First-principles data

Crystal  Symmetry  Theory  Remark  Excess enthalpy over a mechanical mixture of Pm SnPbGe2Se4 and Pm SnPbGe2S4 [meV per atom]
Pb2Sn2Ge4SeS7  No. 8  optB86b-vdW  doubtful: it includes the strain energy of another functional's geometry  7.603
PbSnGe2Se2S2  No. 6  PET-OMat-S (machine-learned potential)  doubtful: it includes the strain energy of another functional's geometry  -10.07